Computed values

Compound	Space group	Functional	Result
BaW(PO₄)₂	C2/m, monoclinic	r²SCAN+U	effective electron mass in the a direction 6.6 m₀; me* along b 16 m₀
Hf₂ZrIn	I4/mmm, tetragonal	DFT-r2SCAN	real relative permittivity (n² − k²) at 633 nm 4.5; imaginary permittivity ε″ at 633 nm 22
TlGeIO₆	P312, trigonal	r²SCAN shifted to the HSE06 gap	ordinary index no at 589 nm (E ⊥ c) 1.95; refractive index nc at 589 nm 1.97
CsReOF₆	P2₁/c, monoclinic	DFT-r2SCAN	Re–O nearest-neighbor distance 1.68 Å; Re–F nearest-neighbor distance 1.90 Å; Cs–F nearest-neighbor distance 3.07 Å
Ba₃SiS₅	Pnma, orthorhombic	r²SCAN+rVV10	electron band mass 0.88 m₀
ScZrN2	P4/mmm	DFT-r2SCAN	shear modulus μ 180 GPa; Young's modulus (Y) 432 GPa; negative ratio of transverse to axial strain 0.20; crystallographic density Dx 5.83 g/cm^3; inverse volume compressibility 242 GPa; elastic anisotropy index Aᵁ 0.02
SrCaRu2Ge2	P4mm	DFT-r2SCAN	color coordinate L* 71; CIELAB a* 2; CIE b* 4; CIE 1976 a,b chroma 5
melilite-type Ba₂CuGe₂O₇	-	DFT-r2SCAN	5p-projected electron count per Ba site in the occupied bands 5.9; centre of gravity of the occupied Ba 5p states with respect to the top of the valence band -11.10 eV; 3d-projected electron count per Cu site in the occupied bands 9.2; centre of gravity of the occupied Cu 3d states with respect to the top of the valence band -1.67 eV; 4s-projected electron count per Ge site in the occupied bands 0.5; centre of gravity of the occupied Ge 4s states with respect to the top of the valence band -7.46 eV